amorphous Ga-Zn oxide (Ga:Zn = 5:1), O atom (bonded to 3 Ga; 3.94 Å from the defect) at interstitial H (charge +1; as a hydroxyl; nearest metals Ga at 2.5 Å, Ga at 2.5 Å, Zn at 2.6 Å, Zn at 2.9 Å and Ga at 3.1 Å) by HSE06 on r2SCAN geometries (remark: such values missed their lab check; a learned potential made the glass) => quadrupole coupling C_Q of ¹⁷O 6.27 MHz
the reaction Ru(CH3)Cp(CO)2(g) + 14 H2O(g) → Ru(s) + 8 CO2(g) + 18 H2(g) by rev-vdW-DF2 (remark: this method missed its lab check, putting depositions too far uphill) => electronic reaction energy 5.32 eV, reaction free energy with each gas at 1 bar (200 °C) -3.19 eV, reaction free energy with each gas at 1 bar (300 °C) -4.31 eV, reaction free energy with each gas at 1 bar (400 °C) -5.48 eV